Calculated properties

We ran r2SCAN meta-GGA on an O atom (bonded to 1 In and 2 Ga; 3.62 Å from the defect) at an O vacancy (charge 0; the missing O was bonded to 3 In; nearest metals In at 1.7 Å, In at 1.9 Å, In at 2.0 Å, Zn at 3.1 Å and Zn at 3.4 Å) in amorphous InGaZnO4 of low density (4.75 g/cm³) (remark: not checked against measurements; a learned potential made the glass; with the core hole its sign may differ) and found that its initial-state O 1s binding-energy shift (relative to its element's mean in the defect-free film) is -0.32 eV and its initial-state O 1s binding-energy shift (relative to the same atom without the defect) is -0.27 eV. We ran HSE06 ΔSCF on r²SCAN+rVV10 geometries on a C atom (in C6H20GeHfN3O3; bonded to 3 H and N; one of 6 alike) of the adsorbed product of the step Ge-O-H* + Hf(NMe2)4 → Ge-O-Hf(NMe2)3* + HNMe2 (earlier: GeCl4 binds at O-H and loses Cl as HCl, then H2O replaces the grafted group's Cl with OH, releasing HCl (three times)) on α-cristobalite SiO2(101) with 4.9 single silanols per nm² (coverage 0.61 per nm²) (remark: its lab check passed, but had no case like this; the product may have lower forms) and found that its core-level C 1s binding energy (from the vacuum level of the adsorbate-free surface, calibrated to one measured line) is 290.63 eV.